DFT results

crystal; symmetry; method; compression modulus [GPa]
Zr2S3Se; P-3m1; MACE-MPA-0+D3(BJ) (machine-learned potential); 40
Ba4La2AlInO2; I4/mmm; DFT (PBEsol); 45
La2TaNb3Ru6; I4mm; PET-OMat-S (machine-learned potential); 144
RbNa2P; Fm-3m; DFT (PBEsol); 24
Hg4S3Se; I4/mmm; DFT (PBEsol); 79
InGaSb2; I-42d; PET-MAD-S 1.6 (machine-learned potential); 45
Pb3Si5; Pmm2; DFT (PBEsol); 54
CsZnSb; P6_3/mmc; DFT (PBEsol); 28